With GGA-PBE, we obtain for MS2-LiB (P63/mmc) a formation energy of -0.18 eV/atom.
Calculations on NbMg2N3 (C2/c) with HSE06 yield a theoretical least direct gap of 3.02 eV.
Calculations on MnReY (Imma) with r²SCAN yield a density of 9.99 g/cm³, a cohesive energy of 5.09 eV/atom and a states at Fermi level of 0.65 per eV per atom.
With r²SCAN+rVV10, we obtain for Co2CrAl (Fm-3m) a largest atomic moment of 1.52 μB, a magnetisation of 0.78 T, a size of the spin polarisation at Fermi level of 98 % and a lead of parallel spins over the best other order of 38 meV per magnetic atom. As measured, it has a saturation moment per atom of 0.388 μB.
Calculations on FeNiAgF6 (P4/nmm) with r²SCAN+U yield a volume of 13.4 Å³/atom.
With r²SCAN+U, we obtain for VCrLiO3 (C2/m) a theoretical band gap of 1.70 eV.
With HSE06, we obtain for WZnN2 (P63/mmc) a theoretical band gap of 0.96 eV.
With r²SCAN+U, we obtain for MnF2·H2O (Amm2) a theoretical band gap of 3.58 eV.
Calculations on NiMn2Ba2Sb4 (P4mm) with r²SCAN yield a largest atomic moment of 4.20 μB, a magnetisation of 0.00 T, a size of the spin polarisation at Fermi level of 0.0 % and a lead of parallel spins over the best other order of -243.1 meV per magnetic atom.
With r²SCAN, we obtain for Ni3Mn3SbAs2 (P3m1) a volume of 15.5 Å³/atom.
With r²SCAN, we obtain for AgPdF3 (Pm-3m) a largest atomic moment of 1.19 μB, a magnetisation of 0.00 T and a lead of parallel spins over the best other order of -342 meV per magnetic atom.
With r²SCAN, we obtain for Pd2Co5Lu12 (Imm2) a formation energy of -0.24 eV/atom.
With r²SCAN, we obtain for MoCrMnO6 (C2/m) a density of 5.51 g/cm³, an energy above competing phases of 22 meV/atom and a cohesive energy of 5.44 eV/atom.
With r²SCAN+U, we obtain for LiFe4RuO8 (C2/m) a density of 5.21 g/cm³.
With r²SCAN, we obtain for ordered K0.75Na0.25At (Pm-3m) a theoretical band gap of 3.30 eV.
Calculations on ZrIBr (Pnma) with r²SCAN+rVV10 yield a theoretical least direct gap of 0.38 eV.